* Nb₄N₃ (I4/mmm), H at a vacancy trap on the Nb sublattice, the lowest of the inequivalent Nb sites, H next to 5 Nb: RPBE on rescaled r2SCAN geometries (remark: not checked against measurements) binding energy E_b between the vacancy and the H interstitial (zero-point vibrations omitted, positive if binding is favourable) 0.06 eV, H–vacancy binding energy (relative to interstitial H, positive for attraction, with r2SCAN ZPE correction) 0.07 eV